Computed values

crystal	space group	method	remark	enthalpy of mixing ΔH_mix from the P4mm end members Pb4S2SeTe and Mg4S2SeTe [meV/atom]
MgPb3S2SeTe	I4mm, #107	r²SCAN	doubtful: the cell and its end members may not have kept one structure	43.82